Simulation summary

CdPbTe$_{2}$ (C2/m) | PBEsol | atomic volume 30.1 Å3/atom
GaCoCr$_{2}$ (Fm-3m), at 6 GPa | RPBE | atomic volume 12.7 Å3/atom
Pt$_{2}$TiSe$_{6}$ (P-3m1) | PBE+D3(BJ) | atomic volume 20.5 Å3/atom
Pb$_{4}$Sn$_{2}$Se$_{3}$Te$_{3}$ (Cm) | PBEsol | atomic volume 30.2 Å3/atom